Calculated properties

Formula	Symmetry	System	Functional	Result
Ba2 F1 In1 O3	P4/nmm	-	r2SCAN meta-GGA	closest In–O contact distance 2.11 Å; closest Ba–O contact distance 2.56 Å; closest In–F contact distance 2.67 Å
Ca3 Mg1 O4	Cmmm	at 300 K	r2SCAN meta-GGA	a-axis lattice thermal conductivity of a single 100 nm grain 4.8 W/(m K); intragrain lattice thermal conductivity along b for a grain size of 100 nm 4.3 W/(m K); phonon thermal conductivity in the c direction inside one 100 nm grain 5.0 W/(m K)